compound & system & functional & remark & result \\
\hline
hydroxylated α-cristobalite SiO$_{2}$(101) (single silanols, 4.9 OH/nm²) & band of the O-H stretch of OH bonded to Hf and Si (one mode per cell) at the reacting site after the step Hf-O-H* + SiMe3(NMe2) → Hf-O-SiMe3* + HNMe2 (earlier: HfCl4 binds at O-H and loses Cl as HCl, then H2O replaces the grafted group's Cl with OH, releasing HCl (three times)), 1.6 nm² cell & rev-vdW-DF2 & such values missed their lab check in r2SCAN+rVV10; another conformer than in r2SCAN+rVV10; the product may have lower forms & ω$_{harm}$ 3589 cm^-1 \\
OH-terminated amorphous InGaZnO$_{4}$ (6.9 OH nm⁻²) & band of the Si-H stretch of SiH2 bonded to two O (the lower in wavenumber of 2 such; one mode per cell) at the reacting site after the step O-H* + O-SiH2(NHtBu)* → (O)2SiH2* + tBuNH2 (earlier: SiH2(NHtBu)2 binds at O-H and loses NHtBu as tBuNH2), 1.2 nm² cell & PBEsol & such values missed their lab check in r2SCAN+rVV10; one small patch, and a learned potential made the glass; the product may have lower forms & ω$_{harm}$ 2037 cm^-1 \\
hydrogen-terminated silicon (100)-(2×1) with one hydrogen atom at each end of every dimer & band of the symmetric C-H stretch of CH3 bonded to O (3 modes per cell) at the reacting site after the step Si-H* + Hf(OMe)4 → Si-Hf(OMe)3* + MeOH, 1.2 nm² cell & rev-vdW-DF2 & the product may have lower forms & intensity-weighted average harmonic wavenumber 2905 cm^-1 \\